First-principles data

A Ga atom (neighbours O at 1.75, 1.83 and 1.83 Å; nearest metal Zn at 2.66 Å; 2.08 Å from the defect) at an O vacancy holding one H (charge 0; as H on metal; the missing O was bonded to 2 Ga and 2 Zn; nearest metals Zn at 1.9 Å, Ga at 2.1 Å, Ga at 2.1 Å, Zn at 2.3 Å and Zn at 3.2 Å) in amorphous Ga-Zn oxide (Ga:Zn = 1:1) was studied in HSE06 on r2SCAN geometries (remark: a learned potential made the glass; this form is never the stable one in HSE06), where its net s spin on the atom (in its PAW sphere) equals 0.026 electrons, its net p spin on the atom (in its PAW sphere) equals 0.074 electrons and its net d spin on the atom (in its PAW sphere) equals 0.021 electrons. Within r²SCAN, an In atom (neighbours O at 2.04, 2.11, 2.15, 2.16 and 2.21 Å; nearest metal In at 3.13 Å; 2.56 Å from the defect) at an O vacancy (charge +1; the missing O was bonded to 2 In and 1 Ga; nearest metals Ga at 2.0 Å, In at 2.3 Å, In at 2.6 Å, Zn at 2.8 Å and In at 3.1 Å) in a-InGaZnO4 (cooling rate 270 K/ps) (remark: a learned potential made the glass; this form is never the stable one in HSE06) is found to have a net s spin on the atom (in its PAW sphere) of 0.004 electrons, a net p spin on the atom (in its PAW sphere) of 0.003 electrons and a net d spin on the atom (in its PAW sphere) of 0.002 electrons.